We ran r²SCAN on intermetallic SrPtAl$_3$ [I4mm] and found that its G is 41 GPa and its Young's modulus (Y) is 105 GPa.